Calculated properties

Compound & System & Functional & Remark & Result \\
\hline
In ad-cluster of 3 atoms on Ir(111) & energetically preferred flat adsorption geometry & r2SCAN+rVV10 & - & minimum intra-cluster In-In bond length 3.15 Å; shortest distance to a surface Ir atom 2.68 Å; total Bader charge of the cluster 1.37 e; μ_spin(cluster), Hirshfeld 0.0 Bohr magnetons; binding energy of the cluster to the surface, relative to the free cluster in the same frozen geometry (positive if bound) 8.20 eV \\
In_5 adsorbed on pristine CoSi2(111) with an outermost Si-Co-Si trilayer & energetically preferred flat adsorption geometry & r2SCAN+rVV10 & the flat form may be barely stable, or a saddle; the flat form isn't level & minimum intra-cluster In-In bond length 2.87 Å; shortest distance to a surface Si atom 2.70 Å; total Bader charge of the cluster 1.70 e; μ_spin(cluster), Hirshfeld 0.0 Bohr magnetons; binding energy of the cluster to the surface, relative to the free cluster in the same frozen geometry (positive if bound) 10.21 eV \\
indium cluster (n = 4) on a bare RuO2(110) substrate & most stable 3D or vertical isomer & GGA-PBEsol & the slab's magnetism may be an artefact & minimum intra-cluster In-In bond length 2.88 Å; shortest distance to a surface O atom 2.08 Å; total Bader charge of the cluster 2.16 e; μ_spin(cluster), Hirshfeld 0.0 Bohr magnetons; binding energy of the cluster to the surface, relative to the free cluster in the same frozen geometry (positive if bound) 6.82 eV \\